Calculated properties

## tetragonal PrSeF in P4/nmm, no. 129, fixed PrSF cell
DFT-PBEsol results
maximum site-projected spin moment: 1.911 Bohr magnetons

## Mg3Nb2O8 in C2/m, -1.5% uniaxial strain along [001]
MACE-MPA-0 (machine-learned potential) results
volume per atom: 12.3 Å3/atom

## orthorhombic WVO₄ in Imm2, no. 44
SCAN+rVV10 results
remark: doubtful: it includes the strain energy of another functional's geometry
ΔEf: -2.20 eV atom⁻¹

## tetragonal NaCuHgSnSe₄ in I4̄, no. 82, ε_biax = -1.2% in the (110) plane
SevenNet-0 (machine-learned potential) results
remark: without LO-TO splitting
highest-frequency Γ mode without LO–TO splitting: 197 cm^-1